Computed values

formula  symmetry  case  functional  remark  result
YCoAl$_{2}$(001) surface  No. 63  10.5 Å thick film  r2SCAN meta-GGA  -  work function φ 4.03 eV
Rb2NbO3F  I4mm  (100) surface, 10.0 Å film  DFT-LDA  -  electron affinity χ 3.23 eV
ThNAt  No. 129  two-dimensional structure, 1-layer-thick film  rVV10  -  E$_{vac}$ − E$_{VBM}$ 5.76 eV
Na4TlI5  Immm  (010) surface, 13.2 Å film  HSE06 hybrid DFT  -  calculated VBM–CBM gap 4.21 eV
Hf3Ru2Ni  P4/mmm  (110) surface, 11.3 Å film  optPBE-vdW  -  calculated VBM–CBM gap 0.00 eV
WMoGeSi$_{3}$  No. 123  neutral vacant Ge site (VGe), 48-atom cell, chemical potentials of the pure elements  PET-OMat-S (machine-learned potential)  -  E$_{f}$ 1.62 eV
K$_{2}$CdGeSe$_{3}$S  No. 8  -  GGA-PBEsol  -  harmonic mean of the directional hole effective masses 0.870 m₀; energy relative to the composition-weighted average of K$_{2}$CdGeSe$_{4}$ and K$_{2}$CdGeS$_{4}$ in their I$\bar{4}$2m forms 3.054 meV/atom
CoPtNi$_{2}$Al$_{2}$(110) surface  No. 99  8.0 Å thick film  r2SCAN meta-GGA  -  DOS near E$_{F}$ (about ±0.2 eV) 0.567 states/eV per atom; spin polarisation in the vicinity of the Fermi level -20.71 %; highest spin moment of any atom 1.969 Bohr magnetons
ScMnPt$_{2}$(100) surface  No. 139  6.1 Å thick film  r2SCAN+rVV10  -  work function φ 4.13 eV
Ag$_{7}$Cu$_{2}$  No. 148  neutral Cu self-interstitial (Cu$_\text{i}$), 36-site supercell, μ_Cu at the Cu-rich limit  HSE06 hybrid DFT  doubtful: it includes the strain energy of another functional's geometry  E$_{f}$ 1.74 eV
O1-nickel(IV) oxide  -  Ga at the Ni position (GaNi), 1 out of 9  r2SCAN+D3(BJ)  -  total spin moment m$_{s}$ of the cell 1 Bohr magnetons; highest spin moment of any atom 0.151 Bohr magnetons
Sc2HfIn3  P4/mmm  -  GGA-PBEsol  -  incompressibility 84 GPa